First-principles data

1. CuCoMg4La2 (No. 38), (001) surface plane, La-terminated, with La and 2 Mg beneath and, on the other side, terminated by 2 Mg, with Cu beneath: DFT (r2SCAN) surface energy γ̄ (mean of top and bottom surfaces) 0.88 J/m^2, isotropic part of the mean tensile surface stress 0.8 N/m
2. Y11Gd5O24 (No. 1), (01-1) surface plane, GdO3-terminated, with 2 Y beneath and, on the other side, YO2-terminated, with O beneath: DFT (r2SCAN) surface energy γ̄ (mean of top and bottom surfaces) 1.31 J/m^2, occupied surface-state level above the bulk VBM 0.27 eV, lowest empty surface level below the bottom of the conduction band 0.67 eV, isotropic part of the mean tensile surface stress 0.3 N/m
3. La5BaTe8 (No. 82), (101) surface plane, terminated by a half layer of Te, with Ba beneath and, on the other side, terminated by a half layer of Te, with La and Te beneath: r2SCAN+rVV10 surface energy γ̄ (mean of top and bottom surfaces) 0.73 J/m^2, isotropic part of the mean tensile surface stress 1.0 N/m
4. SnPdEr (No. 189), (11-21) surface plane, PdSn-terminated, with Er beneath and, on the other side, terminated by 2 Pd, with 2 Er beneath: DFT (r2SCAN) surface energy γ̄ (mean of top and bottom surfaces) 1.11 J/m^2, isotropic part of the mean tensile surface stress 1.4 N/m
5. ThMoB4 (Cmmm), (001) surface, ending in ThMo over 4 B and, on the other side, ending in 4 B over ThMo: DFT (r2SCAN) surface energy γ̄ (mean of top and bottom surfaces) 3.14 J/m^2, isotropic part of the mean tensile surface stress 1.8 N/m
6. Bi4Ba10O3 (No. 139), (001) surface plane, Ba2O-terminated, with BaBi beneath and, on the other side, BaBi-terminated, with Ba2O beneath: r2SCAN+rVV10 surface energy γ̄ (mean of top and bottom surfaces) 0.43 J/m^2, isotropic part of the mean tensile surface stress 1.3 N/m
7. Nb5Sr2O9 (No. 123), (101) surface plane, terminated by 2 O, with Nb2O2 beneath and, on the other side, SrNbO-terminated, with NbO beneath: DFT (r2SCAN) surface energy γ̄ (mean of top and bottom surfaces) 1.65 J/m^2, isotropic part of the mean tensile surface stress 1.6 N/m
8. ordered Hf0.5Zr0.5S3 (No. 6), (001) surface plane, terminated by 2 S, with Hf beneath and, on the other side, terminated by 2 S, with Zr beneath: r2SCAN+rVV10 surface energy γ̄ (mean of top and bottom surfaces) 0.17 J/m^2, work of cleavage 21.5 meV Å⁻², isotropic part of the mean tensile surface stress -0.1 N/m
9. ZnMg5 (No. 123), (100) surface plane, terminated by Mg (out of 3 Mg), with Mg2Zn beneath and, on the other side, terminated by 2 Mg (out of 3 Mg), with Mg2Zn beneath: DFT (r2SCAN) surface energy γ̄ (mean of top and bottom surfaces) 0.82 J/m^2, isotropic part of the mean tensile surface stress 1.0 N/m
10. Cu3PSe3S (No. 8), (010) surface plane, CuPSeS-terminated, with CuSe beneath and, on the other side, CuSe-terminated, with CuSe beneath: DFT (r2SCAN) surface energy γ̄ (mean of top and bottom surfaces) 0.36 J/m^2, isotropic part of the mean tensile surface stress 1.2 N/m
11. CuDy2Ge6 (No. 38), (001) surface plane, terminated by 2 Ge, with 2 Ge and Cu beneath and, on the other side, Dy-terminated, with Ge beneath: DFT (r2SCAN) surface energy γ̄ (mean of top and bottom surfaces) 1.14 J/m^2, isotropic part of the mean tensile surface stress 0.5 N/m
12. InCuGeSe4 (No. 82), (001) surface plane, terminated by a half layer of Ge, with 2 Se beneath: r2SCAN+rVV10 surface energy γ̄ (mean of top and bottom surfaces) 0.60 J/m^2, isotropic part of the mean tensile surface stress 0.9 N/m